Within PBEsol, ordered W0.25Mo0.75 (Cmmm) is found to have a lowest zone-center optical phonon frequency (negative if imaginary) of 103.6 cm-1.

ScInO3 (R3c) (+1% biaxial strain in the (10-10) plane, other dimensions held) was studied in MACE-MPA-0 (machine-learned potential), where its lowest zone-center optical phonon frequency (negative if imaginary) equals 129.4 cm-1.

LuGaAl2O6 (R3) was studied in MACE-MPA-0+D3(BJ) (machine-learned potential), where its lowest zone-center optical phonon frequency (negative if imaginary) equals 158.5 cm-1.

Within PBE, Al3GaO6 (Cm) (+4.5% biaxial strain in the (010) plane, other dimensions held) is found to have a lowest zone-center optical phonon frequency (negative if imaginary) of 138.5 cm-1.

RhRu2Ni (P3m1) was studied in PET-OMat-S (machine-learned potential), where its lowest zone-center optical phonon frequency (negative if imaginary) equals 114.3 cm-1.

Within PBEsol, CuAu-ordered GaAs0.5Sb0.5 (P-4m2) (+1.2% biaxial strain in the (001) plane) is found to have a lowest zone-center optical phonon frequency (negative if imaginary) of 59.49 cm-1.

mercury oxide (P3_221) (-1.5% biaxial strain in the (0001) plane) was studied in PBE+D3(BJ), where its lowest zone-center optical phonon frequency (negative if imaginary) equals 37.15 cm-1.

Within MACE-MPA-0+D3(BJ) (machine-learned potential), Sc2YAlO6 (R3) is found to have a lowest zone-center optical phonon frequency (negative if imaginary) of 160.4 cm-1.